First-principles data

1. Cd1 Co1 F4 (Cmmm), AFM stacking of FM (010) layers: DFT-PBEsol density 5.153 g/cm³, mean distance to the nearest neighbour 2.050 Å
2. Br1 C2 Y3 (P-3m1), biaxial ε∥ = -0.75%, (0001) plane: DFT-PBEsol volume 18.7 Å³/atom
3. As1 Ga2 In2 N3 (P3m1): r2SCAN+rVV10 (remark: doubtful: the k-mesh, or the interpolation on it, may be too coarse) density of states within about 0.2 eV of the Fermi level 0.156 states/eV per atom
4. Al2 In1 N3 (Cmc2_1): DFT-PBE lattice constant a 9.834 Å, lattice constant b 5.655 Å, lattice constant c 5.249 Å, density 4.796 g/cm³, mean distance to the nearest neighbour 1.951 Å, shortest distance from N to its first shell of neighbours 1.905 Å
5. β-Si3N4, starting from the P63 structure: DFT-PBE energy relative to the P31c structure -0.25 meV/atom
6. WZrSSe3 (P3m1): SevenNet-0 (machine-learned potential) (remark: doubtful: it includes the strain energy of another functional's geometry) formation energy -0.89 eV/atom
7. K2NiF4-type Ba2ZrS4, biaxial ε∥ = -0.5%, (001) plane: DFT-PBEsol energy relative to the unstrained cell 0.635 meV/atom, mean in-plane stress, positive in tension -0.703 GPa
8. Al1 Ba1 Si1 (P-6m2), biaxial ε∥ = -1.5%, (0001) plane: DFT-r2SCAN lowest optical phonon at the zone centre (negative if imaginary) 112.1 cm⁻¹
9. ordered Ga0.5Al0.5P (R3m), R3m ordering, 25% unlike pairs: DFT-PBE formation energy -0.53 eV/atom
10. ordered Mg0.5Zn0.5SnO3 (R3), biaxial ε∥ = +1%, (0001) plane: PBE+D3 volume 12.0 Å³/atom
11. CdCu5 (P6/mmm): DFT-PBEsol formation energy 0.10 eV/atom
12. ordered Sc0.8Ga0.2N (C2/m): PET-OMAD-S (machine-learned potential) shear modulus (Hill average) 137.7 GPa, Young's modulus (Hill average) 335.2 GPa, Poisson's ratio (Hill average) 0.218, longitudinal speed of sound in a polycrystal 8.815 km/s, transverse speed of sound in a polycrystal 5.296 km/s, elastic Debye temperature 788.7 K